First-principles data

formula  symmetry  functional  ΘD (elastic) [K]
Li2BaTe2 (lithium barium telluride)  P-3m1  PBEsol  209.1